First-principles data

crystal & symmetry & system & theory & calculated band gap [eV] & expt. \\
\hline
ordered Cd$_{0.2}$Zn$_{0.8}$S$_{0.4}$Te$_{0.6}$ & R3m, no. 160 & - & HSE & 1.34 & - \\
beta-Sn & - & +1% uniaxial strain along [100] & HSE & 0.00 & unstrained Sn (I41/amd): band gap = 0 eV (a metal, no gap) \\
VTe$_{4}$ & P4/mcc, no. 124 & on the lattice of TaTe4 & MS2 & 0.00 & - \\
PbSnS2 & Pmc21 & - & LDA & 0.78 & PbSnS2 (Pnma): optical gap = 1.05 eV \\
Ba4MgSn & P4/mmm & - & LDA & 0.00 & - \\
SrMoF$_{6}$ & C2/m, no. 12 & +1.5% biaxial strain in the (100) plane & LDA & 0.00 & - \\
HfAu2 & P6/mmm & - & HSE & 0.00 & - \\
WTlOBr$_{4}$ & C2/m, no. 12 & - & optB88-vdW & 0.00 & - \\